DFT (r2SCAN) gives ZnMg3Ba2 (space group R-3m) a shear modulus of 11.1 GPa, a Young's modulus (Y) of 28.9 GPa, a Poisson's ratio of 0.30, a ρ of 3.61 g/cc, an inverse volume compressibility of 24.2 GPa and an elastic anisotropy index Aᵁ of 0.08.